Cs₃NaMoWO₈ in P3m1, -1% biaxial strain in the (0001) plane by HSE06+BSE => binding energy of the first direct exciton 3.006 eV, energy of the first bright exciton 4.427 eV, 589 nm refractive index with excitonic contributions included 1.792